DFT-r2SCAN predicts that monoclinic Ba₂CaWO₆ (010) (C2/m) (slab thickness = 8.8 Å) has a mean nearest-neighbour (NN) spacing of 2.118 Å, a geometric slab thickness excluding atomic radii of 8.456 Å and a min. internuclear distance of 1.814 Å.
EAM (force field) predicts that tetragonal AuAg₄ (I4/m) has a stiffness matrix element C44 of 50.67 GPa, a ν_H of 0.357, a polycrystalline P-wave velocity of 3.472 km s⁻¹, a speed of sound (shear waves, polycrystal) of 1.636 km s⁻¹ and a θ_D^el of 213.7 K.
DFT-r2SCAN predicts that C_{S} (site 1 of 3) in wurtz-stannite AgCd₂GaS₄ (1 in every 16 substituted) has a net magnetic moment of the simulation cell (spin only) of 2 μB.
HSE06+D3(BJ) predicts that W2MoVS8 (Imm2) (remark: doubtful) has a near-Fermi-level density of states (DOS, window half-width ≈ 0.4 eV) of 0.169 states/eV per atom.
MS-B86bl predicts that tetragonal ordered Zr₀.₂Ti₀.₈ (101) (I4/m) (slab thickness = 10.5 Å) (remark: doubtful: it includes the strain energy of another functional's geometry) has a surface energy σ of 1.99 J/m2.
DFT-HSE06 gives monoclinic MnCo₄Ni₈ (C2/m) (remark: doubtful: it includes the strain energy of another functional's geometry) a ΔH_f of -0.10 eV/atom.
DFT-PBEsol gives trigonal PbAl₂ZrO₆ (P3̄m1) a stiffness matrix element C13 of 141.6 GPa, a stiffness matrix element C33 of 319.2 GPa, a stiffness matrix element C44 of 80.00 GPa, a ν_H of 0.337, a polycrystalline P-wave velocity of 6.265 km s⁻¹ and a speed of sound (shear waves, polycrystal) of 3.105 km s⁻¹.
DFT-HSE06 predicts that rhombohedral AgCrTe₂ (101̄0) (R3̄m) (slab thickness = 5.7 Å) has a calculated band-gap energy of 0.00 eV.
DFT-PBEsol gives Cl_{Se} in tetragonal BeAg₂GeSe₄ (I4̄) (1 in every 16 substituted) a calculated HOMO-LUMO gap of 0.057 eV.
DFT-PBEsol gives orthorhombic HgZn₂S₃ (Fdd2) a ΔH_f of -0.59 eV/atom.
DFT-PBEsol predicts that orthorhombic Cs₂Pt₃Te₄ (Fmmm) has a K_0 of 18 GPa.
DD-RSH-CAM gives rhombohedral Ca₂SCl₂ (R3̄m) a calculated largest E_g near the Fermi energy of 6.177 eV and a calculated HOMO-LUMO gap of 6.177 eV.
WC gives Sb_{Si} (3-fold site) in monoclinic La₂CuSi₂ (C2/m) (1 in every 12 substituted) a near-Fermi-level density of states (DOS, window half-width ≈ 0.4 eV) of 0.641 states/eV per atom.
DFT-PBEsol predicts that Ti substituting for Nb in Nb2Mn3Ge (P63/mmc) (1 in 12) has a near-Fermi-level density of states (DOS, window half-width ≈ 0.4 eV) of 1.071 states/eV per atom, a spin polarisation in the vicinity of the Fermi level of 45.57 %, a net magnetic moment of the simulation cell (spin only) of 15.66 μB and a max. atomic spin moment m_s of 1.042 μB.
HSE12s gives cubic ZrRuNiIn (110) (F4̄3m) (slab thickness = 9.0 Å) a work function Φ of 4.07 eV.
DFT-r2SCAN predicts that Co substituting for Si in Si2GeSn (Fmm2) (1 in 16) has a calculated HOMO-LUMO gap of 0.000 eV.